DFT results

compound, system, functional, remark, result
amorphous InGaZnO4 (cooled at 3 K/ps), "O atom (bonded to 1 In, 1 Ga and 2 Zn; 3.69 Å from the defect) at an O vacancy holding one H (charge +1; as H on metal; the missing O was bonded to 1 In, 1 Ga and 1 Zn; nearest metals In at 1.7 Å, Ga at 2.1 Å, Zn at 2.2 Å, Zn at 2.8 Å and Ga at 3.0 Å)", r2SCAN meta-GGA, "such values missed their lab check; a learned potential made the glass; the sign means little, as η is near 1", C_Q(¹⁷O) -1.72 MHz; η (EFG) 0.98
"indium zinc oxide (amorphous, 5 In per 1 Zn)", "O atom (bonded to 3 In; 3.46 Å from the defect) at interstitial H (charge +1; as a hydroxyl; nearest metals In at 2.5 Å, In at 2.6 Å, In at 2.7 Å, In at 2.9 Å and In at 3.0 Å)", r2SCAN meta-GGA, such values missed their lab check; a learned potential made the glass, C_Q(¹⁷O) 4.79 MHz; η (EFG) 0.12
amorphous In-Ga-Zn oxide (In:Ga:Zn = 3:1:2), "O atom (bonded to 3 In at 2.03 to 2.12 Å), defect-free, quenched sample 3", r2SCAN meta-GGA, such values missed their lab check; a learned potential made the glass, C_Q(¹⁷O) 6.14 MHz; η (EFG) 0.55
amorphous In-Zn oxide (In:Zn = 1:3), "O atom (bonded to 1 In and 3 Zn at 1.88 to 2.28 Å), defect-free, quenched sample 3", r2SCAN meta-GGA, such values missed their lab check; a learned potential made the glass, C_Q(¹⁷O) 2.99 MHz; η (EFG) 0.23
amorphous 1:1:2 indium-gallium-zinc oxide, "O atom (bonded to 2 In and 2 Zn; 3.09 Å from the defect) at an O vacancy (charge 0; the missing O was bonded to 1 In and 3 Zn; nearest metals In at 1.6 Å, Zn at 1.8 Å, Zn at 2.3 Å, Zn at 2.4 Å and Ga at 3.6 Å)", r2SCAN meta-GGA, such values missed their lab check; a learned potential made the glass, C_Q(¹⁷O) -2.92 MHz; η (EFG) 0.80
amorphous In-Ga-Zn oxide (In:Ga:Zn = 2:1:2), "O atom (bonded to 2 In, 1 Ga and 1 Zn; 2.85 Å from the defect) at an O vacancy holding one H (charge +1; as H on metal; the missing O was bonded to 2 Ga and 1 Zn; nearest metals Ga at 1.8 Å, Zn at 2.1 Å, Ga at 2.3 Å, Zn at 2.9 Å and In at 3.2 Å)", r2SCAN meta-GGA, such values missed their lab check; a learned potential made the glass, C_Q(¹⁷O) 3.44 MHz; η (EFG) 0.78
"indium zinc oxide (amorphous, 1 In per 1 Zn)", "O atom (of a hydroxyl; neighbours In at 2.15 Å (which has 6 O), In at 2.23 Å (5 O), In at 2.43 Å (5 O); H at 0.976 Å; 0.98 Å from the defect) at interstitial H (charge -1; as a hydroxyl; nearest metals In at 2.6 Å, In at 2.6 Å, Zn at 2.7 Å, In at 2.7 Å and Zn at 2.7 Å)", HSE06 on r2SCAN geometries, "such values missed their lab check; a learned potential made the glass; the structure isn't a minimum in HSE06; it may ionize in a larger cell; metals trap two of the electrons, and in HSE06 such forms are almost never as stable as charge +1; includes a lasting rearrangement of the glass", C_Q(¹⁷O) -5.61 MHz; η (EFG) 0.55
"gallium zinc oxide (amorphous, 1 Ga per 2 Zn)", "O atom (bonded to 1 Ga and 3 Zn at 1.88 to 2.05 Å), no defects, quench #2", r2SCAN with semicore states, "such values missed their lab check; a learned potential made the glass; the sign means little, as η is near 1", C_Q(¹⁷O) 2.26 MHz
amorphous 2:2:1 indium-gallium-zinc oxide, "O atom (bonded to 2 In and 2 Zn at 1.98 to 2.18 Å), no defects, quench #8", r2SCAN meta-GGA, such values missed their lab check; a learned potential made the glass, C_Q(¹⁷O) 3.11 MHz; η (EFG) 0.18
amorphous 2:1:1 indium-gallium-zinc oxide, "O atom (bonded to 3 In and 1 Ga at 1.97 to 2.22 Å), no defects, quench #6", r2SCAN meta-GGA, such values missed their lab check; a learned potential made the glass, C_Q(¹⁷O) 3.53 MHz; η (EFG) 0.47
amorphous Ga-Zn oxide (Ga:Zn = 5:1), "O atom (bonded to 2 Ga and 2 Zn; 2.45 Å from the defect) at an O vacancy (charge +2; the missing O was bonded to 4 Ga; nearest metals Ga at 1.9 Å, Ga at 2.1 Å, Ga at 2.2 Å, Ga at 2.4 Å and Ga at 3.6 Å)", r2SCAN meta-GGA, such values missed their lab check; a learned potential made the glass, C_Q(¹⁷O) 3.80 MHz; η (EFG) 0.81
amorphous 1:3:6 indium-gallium-zinc oxide, "O atom (bonded to 1 Ga and 3 Zn; 3.84 Å from the defect) at an O vacancy holding one H (charge -1; as H on metal; the missing O was bonded to 1 Ga and 3 Zn; nearest metals Zn at 1.4 Å, Zn at 1.4 Å, Zn at 1.6 Å, Zn at 3.4 Å and Zn at 3.4 Å)", HSE06 on r2SCAN geometries, "such values missed their lab check; a learned potential made the glass; metals trap two of the electrons, and in HSE06 such forms are almost never as stable as charge +1", C_Q(¹⁷O) -3.10 MHz
"gallium zinc oxide (amorphous, 1 Ga per 5 Zn)", "O atom (bonded to 1 Ga and 2 Zn; 3.85 Å from the defect) at an O vacancy holding one H (charge -1; as H on metal; the missing O was bonded to 4 Zn; nearest metals Zn at 1.7 Å, Zn at 2.1 Å, Zn at 2.2 Å, Zn at 2.7 Å and Ga at 3.1 Å)", r2SCAN meta-GGA, "such values missed their lab check; a learned potential made the glass; it may ionize in a larger cell; metals trap two of the electrons, and in HSE06 such forms are almost never as stable as charge +1", C_Q(¹⁷O) 4.48 MHz; η (EFG) 0.54
amorphous In-Ga-Zn oxide (In:Ga:Zn = 2:1:3), "O atom (bonded to 2 In and 2 Zn; 2.80 Å from the defect) at interstitial H (charge -1; as H on metal; nearest metals Zn at 1.7 Å, In at 2.0 Å, Zn at 3.0 Å, In at 3.0 Å and Zn at 3.5 Å)", r2SCAN meta-GGA, such values missed their lab check; a learned potential made the glass; usually not the lowest form at this charge, C_Q(¹⁷O) 3.12 MHz; η (EFG) 0.33
amorphous 1:2:1 indium-gallium-zinc oxide, "O atom (bonded to 3 In and 1 Ga; 3.02 Å from the defect) at interstitial H (charge +1; as a hydroxyl; nearest metals Ga at 2.4 Å, Zn at 2.7 Å, In at 2.7 Å, Ga at 2.8 Å and In at 3.0 Å)", LAK on r2SCAN geometries, such values missed their lab check; a learned potential made the glass, C_Q(¹⁷O) 1.51 MHz
amorphous In-Ga oxide (In:Ga = 1:5), "O atom (bonded to 1 In and 2 Ga at 1.85 to 2.06 Å), defect-free, quenched sample 1", HSE06 on r2SCAN geometries, such values missed their lab check; a learned potential made the glass, C_Q(¹⁷O) 5.39 MHz
amorphous 1:1:4 indium-gallium-zinc oxide, "O atom (bonded to 1 Ga and 3 Zn; 3.77 Å from the defect) at interstitial H (charge -1; as H on metal; nearest metals Zn at 1.7 Å, Zn at 1.8 Å, Zn at 2.2 Å, Zn at 2.7 Å and Zn at 2.9 Å)", LAK on r2SCAN geometries, such values missed their lab check; a learned potential made the glass; usually not the lowest form at this charge, C_Q(¹⁷O) -2.59 MHz